Calculated properties

## SmFe4Al8 [#139]
DFT (r2SCAN) results
nearest neighbours (Fe–Fe): 2.50 Å
nearest neighbours (Fe–Al): 2.53 Å
nearest neighbours (Sm–Al): 3.01 Å

## juangodoyite Na2Cu(CO3)2
r2SCAN+U results
nearest neighbours (C–O): 1.26 Å
nearest neighbours (Cu–O): 1.93 Å
nearest neighbours (Na–O): 2.33 Å

## Pt2AsO6 [P42/mnm]
DFT (r2SCAN) results
nearest neighbours (As–O): 1.90 Å
nearest neighbours (Pt–O): 2.01 Å

## SrCa3Pd8 [R3m]
DFT (r2SCAN) results
nearest neighbours (Pd–Pd): 2.71 Å
nearest neighbours (Ca–Pd): 3.14 Å
nearest neighbours (Sr–Pd): 3.20 Å